First-principles data

compound	space group	system	theory	result
CuAu11Si2	No. 8	near configuration	DFT (PBEsol)	DOS near EF (about ±0.4 eV) 0.314 states/eV per atom; pair association energy (negative favors association) 0.057 eV
NiTeO	No. 129	-	DFT (PBEsol)	DOS near EF (about ±0.4 eV) 0.750 states/eV per atom
MgHfZn2	No. 225	Li-for-Mg substitution, 1-in-8 replacement	DFT (r2SCAN)	DOS near EF (about ±0.4 eV) 0.288 states/eV per atom
NbW7	No. 166	neutral W-on-Nb antisite defect, 32-atom supercell	r2SCAN+D3(BJ)+SOC	DOS near EF (about ±0.4 eV) 0.366 states/eV per atom